S-covered ZrN(100) at a coverage of 19.1 S atoms/nm², starting from the clean surface, 0.84 nm² cell | r2SCAN+rVV10 (remark: a rebuilt layer, which a real surface needn't reach; the slab may be too thin) | mean Bader charge before the modification (surface Zr bonded to 1 S of the added atoms): 1.91 e | mean Bader charge after the modification (surface Zr bonded to 1 S of the added atoms): 2.33 e | mean length of the intact back bonds to N before the modification (surface Zr bonded to 1 S of the added atoms): 2.298 Å | mean length of the intact back bonds to N after the modification (surface Zr bonded to 1 S of the added atoms): 2.235 Å
rearranged form of fluorinated α-Al2O3(1-102), with terminal F and bridging F, after adsorbing 3.3 HF per nm², 1.22 nm² cell | r2SCAN+rVV10 (remark: a rebuilt layer, which a real surface needn't reach) | mean Bader charge before the modification (surface Al bonded to 1 F of the added atoms): 2.60 e | mean Bader charge after the modification (surface Al bonded to 1 F of the added atoms): 2.62 e | mean length of the intact back bonds to F, O before the modification (surface Al bonded to 1 F of the added atoms): 1.798 Å | mean length of the intact back bonds to F, O after the modification (surface Al bonded to 1 F of the added atoms): 1.877 Å
4H-SiC(000$\bar{1}$) terminated by one H per top-layer C atom, after adsorption of 4.1 H nm⁻², 0.98 nm² cell | r2SCAN+rVV10 (remark: a rebuilt layer, which a real surface needn't reach; on the hexagonally stacked one of this polytype's two terraces) | mean Bader charge before the modification (surface Si bonded to 1 H of the added atoms): 2.91 e | mean Bader charge after the modification (surface Si bonded to 1 H of the added atoms): 2.85 e | mean length of the intact back bonds to C before the modification (surface Si bonded to 1 H of the added atoms): 1.873 Å | mean length of the intact back bonds to C after the modification (surface Si bonded to 1 H of the added atoms): 1.897 Å
H-terminated Ge(110) (one H per top Ge atom) with 4.4 H per nm² additionally adsorbed, 1.36 nm² cell | r2SCAN+rVV10 (remark: a rebuilt layer, which a real surface needn't reach) | mean Bader charge before the modification (surface Ge bonded to 1 H of the added atoms): 0.10 e | mean Bader charge after the modification (surface Ge bonded to 1 H of the added atoms): 0.41 e | mean length of the intact back bonds to Ge before the modification (surface Ge bonded to 1 H of the added atoms): 2.443 Å | mean length of the intact back bonds to Ge after the modification (surface Ge bonded to 1 H of the added atoms): 2.434 Å